Calculated properties

Calculations on monoclinic ordered SnGe$_{0.5}$Si$_{1.5}$N$_4$ [Pm, no. 6] with HSE06@PBE yield a calculated band gap of 3.17 eV.